Calculated properties

The reaction MoO2Cl2 → MoO2Cl* + Cl* at a full inhibitor layer of ethanethiol (bound by EtSH → C2H5S* + ½ H2; 5.0 per nm²) on bare TiN(100) surface (1.78 nm² surface unit cell, gas-phase pressure of 10 Pa) was studied in transition-state theory on optB88-vdW//r2SCAN+rVV10 (remark: not checked against measurements; from a constrained structure, not a true saddle; other bonds change too; the product can fall back, so it assumes a further step that takes 1 s; with estimated vibrations), where its lg(r_net / s⁻¹) per site, competing pathways excluded, T = 250 °C equals 1.9, its lg(r_net / s⁻¹) per site, competing pathways excluded, T = 400 °C equals -1.7 and its lg(r_net / s⁻¹) per site, competing pathways excluded, T = 550 °C equals -3.9.
The reaction O-H* + MoCl5 → O-MoCl4* + HCl at a full inhibitor layer of benzenethiol (bound by PhSH + OH* → C6H5S* + H2O; 2.7 per nm²) on a-Al2O3 with a surface OH coverage of 7.2 per nm² (1.11 nm² surface unit cell) was studied in rev-vdW-DF2//r2SCAN+rVV10 (remark: not checked against measurements; one patch of a glass that a learned potential made; the separated products may be too high; the slab has a lower form), where its E(separated products) − E(separated reactants) equals -0.75 eV.
The O atom (of those within 4 Å) whose 1s level changes most at interstitial H (charge -1) in amorphous oxide with a metal composition of In:Ga:Zn = 2:1:2 was studied in r2SCAN meta-GGA (remark: such values missed their lab check; a learned potential made the glass; some sites aren't minima in HSE06; some sites include a lasting rearrangement of the glass; most sites probably have a lower form), where its unsigned ¹⁷O QCC (C_Q), avg. of 16 sites equals 3.52 MHz, its minimum magnitude of the ¹⁷O quadrupolar coupling constant C_Q over 16 sites equals 1.98 MHz, its largest absolute ¹⁷O quadrupole coupling constant C_Q among 16 sites equals 5.51 MHz, its 1σ dispersion in the magnitude of C_Q (e²qQ/h) for ¹⁷O over 16 sites equals 0.99 MHz, its size of the quadrupole coupling C_Q of ¹⁷O (mean over the 3 sites where it's bonded to 3 In) equals 4.96 MHz and its size of the quadrupole coupling C_Q of ¹⁷O (mean over the 3 sites where it's bonded to 1 In, 1 Ga and 1 Zn) equals 3.94 MHz.
Within transition-state theory on r2SCAN+rVV10, tricarbonyl(trimethylenemethane)ruthenium adsorbed on a full inhibitor layer of iodoethane (bound by EtI → C2H4* + I* + ½ H2; 2.5 per nm²), less one molecule per cell, on clean (0001) facet of Ru (1.57 nm² surface unit cell, gas-phase pressure of 10 Pa) (remark: not checked against measurements; the inhibitors move aside, over an unknown barrier; with estimated vibrations) is found to have a log10(θ) at adsorption-desorption equilibrium for the intact molecule, 250 °C, reactions ignored of 0.0.
Within HSE06 on r2SCAN+rVV10 geometries, vacancy-compensated Sr-doped ZrO2 in the antipolar Pbca structure, 3.12% Sr on cation sites, 1.56% V_O on O sites (-1% biaxial strain relative to the polar phase's (111) plane, lowest-energy orientation for this phase, one Zr31SrO63 SQS cell) (remark: not checked against measurements) is found to have an energy relative to the polar orthorhombic Pca2_1 film of -11.6 meV per formula unit.
Within ωB97M-V//ωB97X-D3(BJ), the gas-phase dissociation Mg(NMe2)2 → Mg(NMe2) + NMe2 (remark: not checked against measurements) is found to have a bond dissociation energy at 0 K of 2.91 eV.
atomic F adsorbed on Ru/Si-terminated CsCl-type RuSi(110) was studied in r2SCAN+rVV10//rev-vdW-DF2 (remark: the same calculation in rev-vdW-DF2 missed its lab check on binding energies), where its adsorption free energy in the harmonic approximation at 200 °C and 10 Pa equals -3.50 eV, its adsorption free energy in the harmonic approximation at 300 °C and 10 Pa equals -3.29 eV and its adsorption free energy in the harmonic approximation at 400 °C and 10 Pa equals -3.09 eV.
Within DFT (PBEsol), the band of the Si-O stretch of OH bonded to Si (mixed with the motion of the slab's own bonds; the higher in wavenumber of 2 such; one mode per cell) on (0001)-oriented SiC (4H polytype) with one OH bonded to each uppermost silicon atom (1.0 nm² supercell) (remark: not checked against measurements; an idealized termination; rough, from few k-points) is found to have an in-plane infrared intensity I_x + I_y per cell of 42 km/mol.
Within optB88-vdW//rev-vdW-DF2, the loss of one H atom from adsorbed CHNH2 to the Al/Rh-terminated RhAl(110) surface, leaving CNH2* and H* (remark: not checked against measurements) is found to have a ΔE_r (each adsorbed species calculated separately) of -0.10 eV.
Within r2SCAN+rVV10, the reaction Ru(dmbd)(CO)3 → Ru(dmbd)(CO)2* + CO (Ru(dmbd)(CO)3 = tricarbonyl(2,3-dimethylbutadiene)ruthenium) on wurtzite CoO(0001) with 5.7 bridging OH per nm² (a model of cobalt's native oxide) (1.40 nm² cell) is found to have a final-state (FS) bond length of the new Ru–O bond of 2.20 Å.
An In atom (bonded to 4 O at 2.04 to 2.16 Å) in amorphous oxide of In and Ga in the atomic ratio 2:1 (non-defective cell, melt-quench realization 2) was studied in r2SCAN meta-GGA (remark: such values missed their lab check, which had only other elements; a learned potential made the glass), where its ¹¹⁵In nuclear quadrupole coupling constant (C_Q) equals 268 MHz and its EFG asymmetry parameter η equals 0.41.
Within RPBE//rev-vdW-DF2, the reaction cyclo[C(CH2CH3)CH2CH2CH2CH2]* → cyclo[C(CH2CH3)CH2CH2CH2CH]* + H* on Ni/Si-terminated NiSi(111) (remark: not checked against measurements) is found to have a ΔE_r (each adsorbed species calculated separately) of -0.22 eV.
Tl-substituted SiGe (F-43m, Si-site dopant fraction 6.25%, dopant concentration 1.5×10²¹ cm⁻³) (chemically ordered alloy, periodic neutral impurities, r2SCAN lattice of the undoped host, spin-orbit coupling neglected) was studied in HSE06 on r2SCAN geometries (remark: not checked against measurements), where its host-core-aligned shift of the valence band maximum (VBM) with doping equals 0.337 eV, its fraction of spectral weight preserved at the valence band edge equals 82 %, its Tl-projected weight of the valence-band edge equals 8.7 %, its shift of the conduction band minimum on doping, referenced to the host atomic cores equals 0.086 eV, its spectral weight retained by the conduction band edge equals 96 % and its Tl share of the CB edge equals 3.1 %.
Si(100)-(2×1), with one Cl on each dimer atom (1.18 nm² cell) was studied in r2SCAN+rVV10, where its slab E_HOMO (vacuum level = 0) equals -6.22 eV and its LUMO energy of the slab relative to the vacuum level equals -4.71 eV.
Within rev-vdW-DF2, inward diffusion of N at the ferromagnetic Co(0001) surface (2.1 × 10¹⁴ N atoms/cm², from the preferred adsorption site to the preferred site up to 2.15 Å below the surface) is found to have a zero-point-exclusive overall barrier height of 1.53 eV, a ΔE_ZPE (transition state minus initial state) of 0 eV and a frequency factor at 300 °C of 6.3e+12 s⁻¹.
Within HSE06 hybrid DFT, O-site C adjacent to O-site N (C_O–N_O) in baddeleyite (ZrO2) (most favourable atomic arrangement for each defect charge) (remark: its two charges lie on unlike sites or axes; not checked against measurements) is found to have a trap level E_t − E_v (+2/+1) of 3.20 eV, a dε(+2/+1)/dP, referenced to the VBM of -7 meV/GPa and a pressure coefficient of the depth of the (+2/+1) charge transition level below the conduction band edge of 4 meV/GPa.
Within HSE06 on r2SCAN geometries, crystalline InGaZnO4 (R3m) at a substitutional Zr doping level of 1.4×10²¹/cm³ (Zn-site fraction 11.1%) (crystal with separate Ga and Zn layers, neutral dopants in a periodic supercell, undoped r2SCAN lattice parameters, without SOC) (remark: this method missed its lab check) is found to have a c-axis electron conductivity mass of the pristine host under equivalent rigid-band n-type doping of 1.05 mₑ and an optical mass tensor component normal to c for undoped host bands rigidly filled to the same electron density of 0.514 mₑ.
Within r2SCAN+rVV10, the (11-20)-plane 180° domain wall of wz-GaN (armchair polarity-inversion boundary at -3% biaxial strain across the c axis) (remark: not checked against measurements; small changes of the gap are unreliable) is found to have a computed band-gap energy (of a single domain, on the supercell's k-mesh) of 2.44 eV, a computed band-gap energy (with the walls, on the supercell's k-mesh) of 2.55 eV, a VBM position relative to the single-domain VBM of -0.03 eV and a conduction band minimum relative to that of a single domain of 0.08 eV.
the Ca + Mo system (two neutral atoms in free space) (stationary Mo atom bombarded by Ca at the stated lab energy, classical treatment, repulsive wall only, lowest state found) was studied in scalar-relativistic r2SCAN (remark: not checked against measurements), where its nuclear stopping cross section per target atom at a projectile energy of 142 eV equals 233 eV Å², its nuclear stopping cross section per target atom at a projectile energy of 425 eV equals 431 eV Å², its nuclear stopping cross section per target atom at a projectile energy of 1418 eV equals 767 eV Å² and its nuclear stopping cross section per target atom at a projectile energy of 4253 eV equals 1130 eV Å².
An O atom (bonded to 3 In and 1 Zn at 1.99 to 2.28 Å) in amorphous oxide with a metal composition of In:Ga:Zn = 5:1:6 (non-defective cell, melt-quench realization 1) was studied in r2SCAN meta-GGA (remark: such values missed their lab check; a learned potential made the glass), where its C_Q(¹⁷O) equals 2.54 MHz and its EFG asymmetry parameter η equals 0.31.
C in an interstitial position (C_i) in cubic GaAs (charge +1, spin 1/2, about C2v symmetry, nucleus: As with 4 Ga at 2.43 to 2.46 Å, 5.55 Å from the atom with the most spin, mean of 4 alike) was studied in HSE06 hybrid DFT (remark: the isotropic part lacks core polarization; in a test radical the isotropic part was over 25% off the all-electron value), where its ⁷⁵As isotropic hyperfine coupling constant a_iso equals 18.0 MHz and its ⁷⁵As anisotropic hyperfine constant b (A∥ = a + 2b) equals 4.25 MHz.
gaseous SnMe3(dmae)⁻ (doublet, anion of: (2-dimethylaminoethoxo)trimethyltin) was studied in ωB97X-D3(BJ) (remark: the ion is at best metastable), where its narrowest C–Sn–N angle equals 86 deg, its ∠(C–Sn–N)_max equals 150 deg, its narrowest C–Sn–O angle equals 89 deg, its ∠(C–Sn–O)_max equals 167 deg and its angle N-Sn-O equals 23 deg.
Within B3LYP-D4/C-PCM with no outer waters, aqueous-phase [GeCl2(OH)2(H2O)] (TBPY-5 geometry, singlet spin state) is found to have a length of the shortest Ge–Cl bond of 2.181 Å, a longest Ge–Cl bond of 2.268 Å, a Ge–O distance to the hydroxido ligand of 1.784 Å and a Ge–O_w bond distance of 2.149 Å.
the gas-phase reaction e + Mo(O)H2 → MoH2 + O⁺ + 2e was studied in r2SCAN-D4//ωB97X-D3(BJ) (remark: not checked against measurements), where its reaction threshold energy from thermochemistry at 0 K equals 20.14 eV.
Within B2GP-PLYP-D3(BJ)//ωB97X-D3(BJ), gaseous SiCl(NMe2)3 (name: chlorotris(dimethylamino)silane) (remark: not checked against measurements) is found to have a vertical ionization energy of 8.33 eV and an adiabatic ionization potential of 7.48 eV.
Within PW6B95-D3(BJ)//ωB97X-D3(BJ), the homogeneous gas reaction in which MoOCl3 and SiH(CH3)3 swap ligands to yield MoH(O)Cl2 and SiCl(CH3)3 (remark: not checked against measurements) is found to have a ΔH‡(298 K) relative to separated reactants on the doublet surface of 16.7 kJ mol⁻¹.
B in an interstitial position (B_i) in zinc-blende AlAs (#216) (net charge +1 per defect, number density 1 x 10^20/cm^3, scattering by free charge carriers excluded) was studied in r2SCAN + T-matrix and Boltzmann transport (remark: this method missed its lab check on dopants that give free carriers; the defect's scattering is probably a little low), where its phonon thermal conductivity at room temperature including only the defect's force-constant perturbation and not its mass equals 32.2 W/m-K.
gaseous YH2⁺ (singlet, cation of: yttrium dihydride) was studied in ωB97X-D3(BJ), where its Y–H interatomic distance (central atom to ligand) equals 1.886 Å and its θ(H–Y–H) equals 109 deg.
The etch step (*O)3Si(OH) + H3PO4(g) → (*O)2Si(OH)(OPO(OH)2) + *OH (H3PO4 breaking the Si-O back bond) on a-SiO2 surface with OH coverage of 4.1 nm⁻² (at the silicon atom originally bound to oxygen at 1.59, 1.62, 1.64 and 1.65 Å, with the 1.65 Å bond being cleaved, 1.45 nm² slab model) was studied in r2SCAN+rVV10 (remark: one patch of a glass that a learned potential made; one site of one small amorphous model; the surface is metastable, as it has a lower form; charges from the smooth valence density), where its combined Bader charge at the saddle point of the atoms originally in the gas phase equals -0.10 e and its overall Bader (AIM) charge on the atoms of gas-phase origin with the products adsorbed on the surface equals -0.09 e.
the second transition state in the aqueous cleavage of the B-O bond of B(OH)2-OPO(OH)2 (a cluster model of borophosphosilicate glass) by water (3 further explicit waters, in pure water, associative path; at this point: H transfer) was studied in B3LYP-D4/C-PCM, where its B–O(leaving group) distance equals 1.512 Å and its unsigned wavenumber of the imaginary mode equals 418 cm-1.
CH3CH2CH2CH3 adspecies on the Si termination of NbSi2(10-12) was studied in detailed balance with unit sticking on r2SCAN+rVV10//rev-vdW-DF2 (remark: the same calculation in rev-vdW-DF2 missed its lab check on binding energies), where its log10 k_des(200 °C) in s⁻¹ equals 11.6, its log10 k_des(300 °C) in s⁻¹ equals 12.1 and its log10 k_des(400 °C) in s⁻¹ equals 12.5.
polar orthorhombic (Pca21) ZrO2 with Te on 12.5% of the cation sites (stress-free, one quasi-random Zr28Te4O64 cell, single domain, axis 1 the long one and 3 along the polarization as counted from fluorite) was studied in DFT (PBEsol) (remark: not checked against measurements), where its elastic stiffness C11 equals 334 GPa, its elastic stiffness C22 equals 332 GPa, its elastic stiffness C33 equals 331 GPa, its elastic stiffness C23 equals 119 GPa, its elastic stiffness C13 equals 110 GPa and its elastic stiffness C12 equals 144 GPa.